Formula	Symmetry	Method	Bulk modulus [GPa]
Sc5AgIn2	Cmmm	r²SCAN	71
KCo2Sb2	I4/mmm	r²SCAN+rVV10	32
Ra4ThO6	R-3c	r²SCAN	66
SrMg2Cl6	P-31m	r²SCAN	37
SbO2F	P2_1/c	r²SCAN+rVV10	66
cubic cesium titanium iodide	-	r²SCAN	10
Ca8PbCu7F32	P1	r²SCAN+U	80
Ba6Mg2CrTaMo2O18	Immm	r²SCAN+U	142